{"formula": "N on O's site in amorphous In-Ga-Zn oxide (In:Ga:Zn = 5:1:3)", "case": "at an O site originally bonded to Zn at 1.91 Å, Zn at 1.98 Å, In at 2.16 Å, In at 2.23 Å, Fermi level at the conduction band minimum, against ½N2 and ½O2", "xc": "HSE06 (relaxed in HSE06)", "remark": "a learned potential made the glass; not checked against measurements, and a related check on crystals missed; one site in one model", "energy of formation for charge state +1 [eV]": 5.51, "energy of formation for charge state 0 [eV]": 4.95, "energy of formation for charge state -1 [eV]": 3.74}